Simulation summary

adsorption structure of C2H6 on bare, non-hydroxylated m-ZrO2(-111), molecular adsorption, coverage 0.75 nm⁻² by RPBE-D3//r2SCAN+rVV10 -> energy of adsorption, negative when adsorption is favorable -0.35 eV
TiCl4 on unpassivated, bare Ni(111), molecular adsorption, coverage 1.20 nm⁻² by vdW-DF2 (remark: the same calculation in r2SCAN+rVV10 missed its lab check; at best metastable, as a reacted form is lower in r2SCAN+rVV10) -> energy of adsorption, negative when adsorption is favorable -0.88 eV
HCl adsorbed on OH-terminated amorphous SiO2 (4.1 OH nm⁻²), molecular adsorption, coverage 0.69 nm⁻² by CCSD(T)-corrected RPA+rSE//r2SCAN+rVV10 (remark: not checked against measurements; one small patch, and a learned potential made the glass; the surface is metastable, as it has a lower form) -> energy of adsorption, negative when adsorption is favorable -0.39 eV
SiHCl3 adsorbed on W(110)-(2×1)-O with 0.5 ML O in threefold hollows, molecular adsorption, coverage 0.88 nm⁻² by rev-vdW-DF2 (remark: not checked against measurements; at best metastable, as a reacted form is lower in r2SCAN+rVV10) -> energy of adsorption, negative when adsorption is favorable -0.42 eV
adsorption structure of XeF2 on bare, non-hydroxylated m-HfO2(-111), molecular adsorption, coverage 0.76 nm⁻² by HSE06-D3//r2SCAN+rVV10 (remark: not checked against measurements; at best metastable, as a reacted form is lower in r2SCAN+rVV10) -> energy of adsorption, negative when adsorption is favorable -0.94 eV
RuCp2 adsorbed on bare rutile TiO2(110), molecular adsorption, coverage 0.87 nm⁻² by rev-vdW-DF2//r2SCAN+rVV10 (remark: not checked against measurements; depends on the slab's thickness) -> energy of adsorption, negative when adsorption is favorable -0.70 eV
clean p(2×2) Ge(100) with tilted (buckled) surface dimers and adsorbed CH2, molecular adsorption, coverage 0.78 nm⁻² by rev-vdW-DF2//r2SCAN+rVV10 (remark: the same calculation in r2SCAN+rVV10 missed its lab check; at best metastable, as a reacted form is lower in r2SCAN+rVV10) -> energy of adsorption, negative when adsorption is favorable -3.89 eV
SiF4 on hydroxylated wz-ZnO(10-10) (3.0 terminal OH, 3.0 bridging OH, 3.0 H2O per nm²), molecular adsorption, coverage 0.75 nm⁻² by RPBE-D3//r2SCAN+rVV10 (remark: not checked against measurements) -> energy of adsorption, negative when adsorption is favorable -0.49 eV
CoCl2 adsorbed on CoSi2(110) exposing both Co and Si atoms by optB88-vdW//rev-vdW-DF2 (remark: the same calculation in rev-vdW-DF2 missed its lab check) -> Ead (negative = bound) -3.40 eV, energy of formation from Co(s), HCl(g) and H2(g) -2.12 eV
HCl/C54-TiSi2(111) (Si termination, Cl precoverage 7.3 nm⁻²), in-plane cell area 1.36 nm² by r2SCAN+rVV10//rev-vdW-DF2 (remark: the same calculation in rev-vdW-DF2 missed its lab check on clean surfaces; the surface itself rearranges; the layer rearranges into a lower form than its reference; the layer has a lower arrangement that the search missed; may include a further rebuilding of the surface) -> Ead (negative = bound) -0.27 eV, E_ads − E_ads(clean surface), positive if weaker -0.05 eV
H2S on the GaN(0001) surface with 3/4 ML OH and 1/4 ML H2O on the top Ga atoms, molecular adsorption, coverage 0.95 nm⁻² by rev-vdW-DF2//r2SCAN+rVV10 (remark: not checked against measurements; the slab has an unscreened polarization field; the surface is metastable, as it has a lower form) -> energy of adsorption, negative when adsorption is favorable -0.36 eV
EtI adsorbed on diamond(100)-(2×1), with one H on each dimer atom, molecular adsorption, coverage 0.99 nm⁻² by ωB97M-V//r2SCAN+rVV10 (remark: not checked against measurements) -> energy of adsorption, negative when adsorption is favorable -0.44 eV